HSE06 run on Ag2NiZn5 (I4/mmm), (100) slab, t_film = 10.0 Å finished: calculated band gap = 0.0 eV